DFT results

formula & space group & case & method & remark & result \\
\hline
rhombohedral InHg & No. 166 & +2.4% biaxial strain in the (0001) plane, other dimensions held & PET-OMAD-S (machine-learned potential) & - & strain energy E$_s$ 6.414 meV atom⁻¹; mean in-plane stress σ$_∥$ (positive = tensile) 1.627 GPa \\
trigonal MgSiNSb & No. 156 & +2% uniaxial strain along [0001], other dimensions held & revPBE & without LO-TO splitting & highest optical phonon frequency at Γ 810 cm⁻¹ \\